Mo3 Se4 Te4 Ti1 in P3m1, trigonal
functional: r2SCAN+rVV10
remark: doubtful: it includes the strain energy of another functional's geometry
heat of formation: -0.58 eV per atom

rock-salt VC in Fm-3m
functional: PBE
heat of formation: -0.50 eV per atom
experimental value: formation enthalpy = -101.78 kJ/mol (298 K)

CdZn4SSe4 in Imm2
functional: revPBE+D3(BJ)
heat of formation: -0.66 eV per atom

intermetallic NiCd$_{4}$ in I4/mmm, tetragonal
functional: PBEsol
heat of formation: 0.15 eV per atom

intermetallic W$_{2}$Pt in Fm$\bar{3}$m, cubic
functional: PBEsol
heat of formation: 0.93 eV per atom

KLaHf$_{2}$O$_{6}$ (potassium lanthanum hafnium oxide) in P4/mmm, tetragonal
functional: revTPSS
remark: doubtful: it includes the strain energy of another functional's geometry
heat of formation: -3.31 eV per atom

C2 N5 Nb6 W1 in P3m1, trigonal
functional: MACE-MPA-0 (machine-learned potential)
heat of formation: -0.69 eV per atom

Al1 As1 Ga1 In2 P3 in Amm2, orthorhombic
functional: LDA
heat of formation: -0.33 eV per atom

Ag5NiSn2 in Pmm2
functional: SevenNet-l3i5 (machine-learned potential)
heat of formation: -0.01 eV per atom

CaHgF3 in R3c
functional: PBE
heat of formation: -2.72 eV per atom

Cd6 S5 Te1 in P3m1, trigonal
functional: PBE
heat of formation: -0.60 eV per atom

MgZnIn$_{4}$O$_{8}$ (magnesium zinc indium oxide) in F$\bar{4}$3m, cubic
functional: r2SCAN
remark: doubtful: it includes the strain energy of another functional's geometry
heat of formation: -1.93 eV per atom